DFT results

crystal	space group	theory	remark	result
ZrTeSe₄	P2/m	r²SCAN+rVV10	-	exfoliation energy 18.1 meV/Å²; exfoliation energy 79 meV/atom; layer ionisation energy 5.86 eV
PrI₂Cl	Cmcm	r²SCAN+rVV10	4f levels left out	exfoliation energy 11.5 meV/Å²; exfoliation energy 60 meV/atom; exfoliation energy from a better stacking 12.5 meV/Å²; layer ionisation energy 6.71 eV; layer electron affinity 3.52 eV
InSe	P6̄m2	r²SCAN+rVV10	-	exfoliation energy 15.1 meV/Å²; exfoliation energy 53 meV/atom; layer ionisation energy 6.27 eV; layer electron affinity 4.21 eV
FeSn₂C₆N₆	P3̄	r²SCAN+rVV10	-	exfoliation energy 24.6 meV/Å²; exfoliation energy 72 meV/atom; exfoliation energy without relaxing the layer 33.7 meV/Å²
SrHI	P4/nmm	r²SCAN+rVV10	-	exfoliation energy 15.8 meV/Å²; exfoliation energy 49 meV/atom; layer ionisation energy 6.80 eV
MoO2Cl2	Pmm2	r²SCAN+rVV10	-	exfoliation energy 5.6 meV/Å²; exfoliation energy 17 meV/atom; exfoliation energy from a better stacking 11.4 meV/Å²; layer ionisation energy 8.29 eV
Sm(NH₂SO₃)₃·H₂O	P1̄	r²SCAN+rVV10	4f levels left out	exfoliation energy 25.2 meV/Å²; exfoliation energy 31 meV/atom; layer ionisation energy 7.19 eV; layer electron affinity 1.41 eV; layer thickness between outermost nuclei 7.59 Å
CrSbO₂F₆	P1̄	r²SCAN+U+rVV10	-	exfoliation energy 15.3 meV/Å²; exfoliation energy 38 meV/atom; layer ionisation energy 8.91 eV
AgNb2F12	P-1	r²SCAN+rVV10	-	exfoliation energy 16.2 meV/Å²; exfoliation energy 27 meV/atom; layer ionisation energy 9.29 eV; layer electron affinity 7.91 eV
RhOF	Pmmn	r²SCAN+rVV10	-	exfoliation energy 30.7 meV/Å²; exfoliation energy 63 meV/atom; layer ionisation energy 7.13 eV; layer electron affinity 6.41 eV; layer thickness between outermost nuclei 4.34 Å
LiSO3Cl	C2/m	r²SCAN+rVV10	-	exfoliation energy 12.0 meV/Å²; exfoliation energy 33 meV/atom; layer ionisation energy 8.16 eV; layer electron affinity 2.32 eV; layer thickness between outermost nuclei 6.85 Å
MoS2	P-6m2	r²SCAN+rVV10	-	exfoliation energy 19.9 meV/Å²; exfoliation energy 58 meV/atom; exfoliation energy from a better stacking 22.7 meV/Å²; layer ionisation energy 6.16 eV
BiNaGeS₃	P2₁/m	r²SCAN+rVV10	-	exfoliation energy 30.6 meV/Å²; exfoliation energy 71 meV/atom; layer ionisation energy 5.30 eV
Ga₂MgSe₂S₂	R3̄m	r²SCAN+rVV10	-	exfoliation energy 15.6 meV/Å²; exfoliation energy 28 meV/atom; layer ionisation energy 5.82 eV; layer electron affinity 3.75 eV; layer thickness between outermost nuclei 9.23 Å
In₂MnSe₂S₂	R3m	r²SCAN+rVV10	-	exfoliation energy 30.9 meV/Å²; exfoliation energy 62 meV/atom; layer states at Fermi level 0.15 per eV per atom; layer band overlap 0.32 eV; layer step in vacuum level 1.94 eV
WSe₂	P6₃mc	r²SCAN+rVV10	-	exfoliation energy 21.5 meV/Å²; exfoliation energy 68 meV/atom; exfoliation energy from a better stacking 22.8 meV/Å²; layer ionisation energy 5.35 eV